First-principles data

Q: What does r2SCAN give for Au_Nb in ferroelectric LN (R3c, no. 161) (remark: this charge state isn't settled)?
A: The shortest Au–O bond length, q = +1 is 1.97 Å and the Au displacement from the ideal lattice site, charge state +1 is 0.16 Å.

Q: What does HSE06 give for Au on La's site in rhombohedral LaAlO3 (R-3c)?
A: The shortest Au–O bond length, q = +1 is 2.02 Å, the Au displacement from the ideal lattice site, charge state +1 is 0.87 Å, the shortest Au–O bond length, q = 0 is 2.04 Å, the Au displacement from the ideal lattice site, charge state 0 is 0.76 Å, the shortest Au–O bond length, q = -2 is 2.53 Å and the Au displacement from the ideal lattice site, charge state -2 is 0.03 Å.

Task: estimate the r2SCAN result for Au_Ta in LiNbO3-type lithium metatantalate (remark: this charge state isn't settled).
Answer: shortest Au–O bond length, q = +4 1.93 Å, Au displacement from the ideal lattice site, charge state +4 0.14 Å, shortest Au–O bond length, q = -2 2.00 Å and Au displacement from the ideal lattice site, charge state -2 0.06 Å

Task: estimate the DD-RSH-CAM result for Au on Y's site in YAG (Y3Al5O12) (Ia-3d).
Answer: shortest Au–O bond length, q = -1 2.21 Å, Au displacement from the ideal lattice site, charge state -1 0.11 Å, shortest Au–O bond length, q = -2 2.47 Å and Au displacement from the ideal lattice site, charge state -2 0.01 Å